Simulation summary

Compound & Space group & Theory & Result \\
\hline
Ba$_{3}$As$_{2}$P$_{4}$N$_{8}$O$_{6}$ & #2 & DFT-r2SCAN & frequency of the lowest Γ-point optical mode (negative values denote imaginary frequencies) 59.56 cm-1; mean clamped-ion dielectric constant 3.705; long-wavelength refractive index n$_{∞}$ averaged over polarisation directions 1.925 \\
ζ′-Au$_{5}$Sn & - & DFT-r2SCAN & frequency of the lowest Γ-point optical mode (negative values denote imaginary frequencies) 33.77 cm-1 \\
CuHf$_{2}$As$_{3}$ & #115 & DFT-r2SCAN & frequency of the lowest Γ-point optical mode (negative values denote imaginary frequencies) 60.42 cm-1 \\
Ga4AlNAs4 & R3m & MACE-MPA-0 (machine-learned potential) & frequency of the lowest Γ-point optical mode (negative values denote imaginary frequencies) 38.37 cm-1 \\